Calculated properties

At the HISS level, CaRuFeSi2 [I-4m2] (remark: doubtful: the cells may be in different spin or electronic states, so their differences needn't come from the stated change) shows a DOS within ~0.4 eV of E_F of 0.392 states/eV per atom.

According to HSE, a (100)-oriented surface of HfO2 [C2/m] (5.2 Å film) has a calculated electronic band gap of 5.4 eV. In experiments on bulk HfO2 (monoclinic, P21/c), the band gap is 5.7 eV.

At the HSE level, S substituting for Br in Rb2CuAuCl2Br4 [I4/mmm] (1 in 12) shows a ΔE_sub of 1.9 eV.

According to r²SCAN, the Ni_Mg[0] defect in MgHfNi4 [F-43m] (24-atom cell) has a DOS within ~0.4 eV of E_F of 0.733 states/eV per atom.

According to r2SCAN+D3(BJ), a neutral Pt vacancy (4-fold site) in Ca2RhPt3Ga4 [P-4m2] (30-atom cell) has a DOS within ~0.4 eV of E_F of 0.398 states/eV per atom.

According to HSE, a (100)-oriented surface of SrLaCo [Cmcm] (7.8 Å film) has a magnetization M of 0.2 μ_B/atom.

According to r²SCAN, a neutral B interstitial in V5Pd7 [C2/m] (36-atom cell) (remark: doubtful) has a DOS within ~0.4 eV of E_F of 0.807 states/eV per atom, a spin polarisation near the Fermi level of 1.24 %, a net μ_spin per cell of 3.727 Bohr magnetons and a largest local spin magnetic moment μ_spin of 1.637 Bohr magnetons.

According to r2SCAN+D3(BJ), HfZrIr3W [R3m] has a V/N of 17 Å3/atom.

According to r²SCAN, the (100) surface of HfRhAl [Pnma] (12.6 Å film) has a surface formation energy of 2.0 J/m².

According to GGA-PBEsol, Pt5Ni4 [I4/mmm] has a V/N of 13 Å3/atom.

At the GGA-PBEsol level, a film with its surfaces parallel to the (100) planes of InAlO3 (about 10 Å thick (on the ordered crystal's own axes), with S for the outermost O) shows an E_vac − E_CBM of 4.9 eV.

At the r²SCAN level, the (110) surface of SiSn [I213] (10.1 Å film, hydrogen-capped) shows an E_vac − E_CBM of 4.2 eV.

According to r²SCAN, Au2Ag2In [R3m] has a length of lattice vector a of 3.014 Å and a cell parameter along the c axis of 35.36 Å.

At the HSE level, the Tl_i[0] defect in Na2AgTlF6 [R3] (30-atom cell) (remark: doubtful) shows a net μ_spin per cell of 1 Bohr magnetons and a largest local spin magnetic moment μ_spin of 0.436 Bohr magnetons.

According to GGA-PBEsol, the (11-20) surface of PtPd2Te3Se3 [P3m1] (7.8 Å film) has a DOS within ~0.2 eV of E_F of 0.455 states/eV per atom.

According to TASK, Na10AsPO8Te2 [P-4m2] (remark: doubtful) has a m_h* (harmonic average over directions) of 2.301 mₑ.

At the r²SCAN level, a neutral S vacancy (next to 2 Ca and 4 Pb) in CaPb4S5 [I4/m] (40-atom cell) shows an average outward breathing displacement of the defect's nearest neighbours of -0.046 Å and a greatest distance moved by any host atom of 0.188 Å.

According to OFR2, V7PbAl4C4 [P-6m2] (middle pair) (remark: doubtful: it includes the strain energy of another functional's geometry) has a pair binding energy (negative = bound) of 0.133 eV.

According to GGA-PBEsol, the Hf_Co defect in B2 CoGa (1 in 16) has a DOS within ~0.4 eV of E_F of 0.574 states/eV per atom, a spin polarisation near the Fermi level of 11.42 %, a net μ_spin per cell of 4.04 Bohr magnetons and a largest local spin magnetic moment μ_spin of 0.480 Bohr magnetons.

According to HSE, a (111)-oriented surface of Y6In2C [Fm-3m] (16.8 Å film) has a calculated electronic band gap of 0.0 eV.

According to HSE, the (10-10) surface of MnFeAs [P-62m] (16.1 Å film) has a DOS within ~0.2 eV of E_F of 0.314 states/eV per atom, a spin polarisation near the Fermi level of 5.46 % and a largest local spin magnetic moment μ_spin of 4.000 Bohr magnetons.

At the HSE level, a (001)-oriented surface of HfS2 [Fd-3m] (7.7 Å film) shows a mean nearest-neighbour (NN) spacing of 2.469 Å, a height difference between the highest and lowest nuclei in the film of 5.572 Å and a minimum distance between any two atoms of 2.430 Å.

At the r²SCAN level, Sc2Cu4Al5Ga [Cmmm] shows a V/N of 16 Å3/atom.

According to OFR2, SrCa2Zn2 [I4/mmm] (remark: doubtful: it includes the strain energy of another functional's geometry) has a ΔH_f of -0.1 eV atom⁻¹.